PBE+U run on CaV2O5 in Pmmn finished: formation energy = -2.81 eV/atom
r2SCAN+rVV10 run on Sn2Ge6Se5Te3 in Pm (remark: doubtful: it includes the strain energy of another functional's geometry) finished: formation energy = -0.16 eV/atom
MACE-MPA-0 (machine-learned potential) run on ordered Zn0.5Hg0.5S in R-3m finished: formation energy = -0.20 eV/atom
DFT-PBEsol run on TiReS2Se2 in P-6m2 (remark: doubtful: it includes the strain energy of another functional's geometry) finished: formation energy = -0.68 eV/atom
DFT-PBE run on MgZrOs2C4 in P4mm finished: formation energy = 0.33 eV/atom
PET-OMAD-S (machine-learned potential) run on ScYN2 in I41/amd finished: formation energy = -1.93 eV/atom
DFT-PBE run on Zr3NiGe3 in C2/m finished: formation energy = -0.80 eV/atom
DFT-PBEsol run on LaNiIn2 in Cmmm finished: formation energy = -0.45 eV/atom
rSCAN run on Al2NP in P-6m2 (remark: doubtful: it includes the strain energy of another functional's geometry) finished: formation energy = 0.04 eV/atom
DFT-PBEsol run on GeTa4C4Sn in Imm2 finished: formation energy = 0.39 eV/atom
PET-MAD-S 1.6+D3(BJ) (machine-learned potential) run on ordered Ba0.75Ca0.25F2 in Pm-3m finished: formation energy = -4.23 eV/atom
DFT-PBEsol run on full-Heusler VCo2Sn finished: formation energy = -0.12 eV/atom